Calculated properties

- AuCaAs [P6$_3$/mmc], hole-type charge carriers: r2SCAN with spin–orbit coupling (remark: The undoped crystal's own electrons and holes change the coefficient by 10 μV/K or more up to 10²⁰ per cm³ at 300 K, up to 10²⁰ at 600 K and up to 10²⁰ at 900 K, and the second set's often at heavier doping and lower temperature too. Those values hang on the overlap, and on giving electrons and holes the same relaxation time. r2SCAN can close a real gap) maximum power factor per unit relaxation time (PF/τ) at 300 K 2.3 ×10¹⁰ W/(m K² s), maximum power factor per unit relaxation time (PF/τ) at 600 K 5.4 ×10¹⁰ W/(m K² s), maximum power factor per unit relaxation time (PF/τ) at 900 K 12 ×10¹⁰ W/(m K² s)
- ordered SnTe$_{0.2}$Se$_{0.8}$ [C2/m]: HSE06 with spin–orbit coupling electrical conductivity per relaxation time σ/τ of the undoped material at 300 K 0.31 ×10¹⁸ per Ω m s, electrical conductivity per relaxation time σ/τ of the undoped material at 600 K 3.0 ×10¹⁸ per Ω m s, electrical conductivity per relaxation time σ/τ of the undoped material at 900 K 8.0 ×10¹⁸ per Ω m s